Calculations on cubic Ni1 Zn3 [Pm-3m, No. 221] with r2SCAN yield an abs. cross section per particle volume (small sphere in water, 400–700 nm) of 14 μm²/μm³ and an abs. cross section per particle volume (small sphere in water, 700–1350 nm) of 6.6 μm²/μm³.

Calculations on cubic Hf1 Nb2 Ti1 [F-43m, No. 216] with r2SCAN yield an abs. cross section per particle volume (small sphere in water, 400–700 nm) of 16 μm²/μm³ and an abs. cross section per particle volume (small sphere in water, 700–1350 nm) of 4.8 μm²/μm³.

Calculations on tetragonal Ag3 Fe1 Sc4 [P4/mmm, No. 123] with r2SCAN yield an abs. cross section per particle volume (small sphere in water, 400–700 nm) of 25 μm²/μm³ and an abs. cross section per particle volume (small sphere in water, 700–1350 nm) of 9.2 μm²/μm³.

Calculations on tetragonal Al2 Ga1 Zn1 [P4/mmm, No. 123] with r2SCAN yield an abs. cross section per particle volume (small sphere in water, 400–700 nm) of 2.8 μm²/μm³ and an abs. cross section per particle volume (small sphere in water, 700–1350 nm) of 1.2 μm²/μm³.

With r2SCAN, we obtain for Sr4Au2In5 [P2/m] an abs. cross section per particle volume (small sphere in water, 400–700 nm) of 30 μm²/μm³ and an abs. cross section per particle volume (small sphere in water, 700–1350 nm) of 4.5 μm²/μm³.

With r2SCAN, we obtain for trigonal Ba3 Bi1 Sn8 [P3m1, No. 156] an abs. cross section per particle volume (small sphere in water, 400–700 nm) of 14 μm²/μm³ and an abs. cross section per particle volume (small sphere in water, 700–1350 nm) of 3.5 μm²/μm³.

With r2SCAN, we obtain for tetragonal Pd6 Te1 Ti1 [P4/mmm, No. 123] an abs. cross section per particle volume (small sphere in water, 400–700 nm) of 11 μm²/μm³ and an abs. cross section per particle volume (small sphere in water, 700–1350 nm) of 4.1 μm²/μm³.

With r2SCAN, we obtain for Co3Rh2Ga8 [Cmmm] an abs. cross section per particle volume (small sphere in water, 400–700 nm) of 20 μm²/μm³ and an abs. cross section per particle volume (small sphere in water, 700–1350 nm) of 5.2 μm²/μm³.

With r²SCAN+rVV10, we obtain for Sr4S3 [R-3m] an abs. cross section per particle volume (small sphere in water, 400–700 nm) of 5.6 μm²/μm³ and an abs. cross section per particle volume (small sphere in water, 700–1350 nm) of 14 μm²/μm³.

Calculations on FeCo3 [Imma] with r2SCAN yield an abs. cross section per particle volume (small sphere in water, 400–700 nm) of 15 μm²/μm³ and an abs. cross section per particle volume (small sphere in water, 700–1350 nm) of 5.7 μm²/μm³.

Calculations on cubic Au1 Hf1 Mg1 Zn1 [F-43m, No. 216] with r2SCAN yield an abs. cross section per particle volume (small sphere in water, 400–700 nm) of 19 μm²/μm³ and an abs. cross section per particle volume (small sphere in water, 700–1350 nm) of 5.4 μm²/μm³.

With r2SCAN, we obtain for orthorhombic La1 S3 Sn1 [Pnma, No. 62] an abs. cross section per particle volume (small sphere in water, 400–700 nm) of 8.4 μm²/μm³ and an abs. cross section per particle volume (small sphere in water, 700–1350 nm) of 4.8 μm²/μm³.

With r2SCAN, we obtain for tetragonal La2 Pd1 Pt4 Zn3 [P-4m2, No. 115] an abs. cross section per particle volume (small sphere in water, 400–700 nm) of 17 μm²/μm³ and an abs. cross section per particle volume (small sphere in water, 700–1350 nm) of 5.4 μm²/μm³.

Calculations on tetragonal Ga2 Mg1 Y2 [P4/mbm, No. 127] with r2SCAN yield an abs. cross section per particle volume (small sphere in water, 400–700 nm) of 19 μm²/μm³ and an abs. cross section per particle volume (small sphere in water, 700–1350 nm) of 9.3 μm²/μm³.

Calculations on rhombohedral C3 S1 Se3 Y8 [R-3m, No. 166] with r2SCAN yield an abs. cross section per particle volume (small sphere in water, 400–700 nm) of 16 μm²/μm³ and an abs. cross section per particle volume (small sphere in water, 700–1350 nm) of 9.2 μm²/μm³.

With r2SCAN, we obtain for orthorhombic C3 Cr1 La3 [Cmcm, No. 63] an abs. cross section per particle volume (small sphere in water, 400–700 nm) of 14 μm²/μm³ and an abs. cross section per particle volume (small sphere in water, 700–1350 nm) of 6.0 μm²/μm³.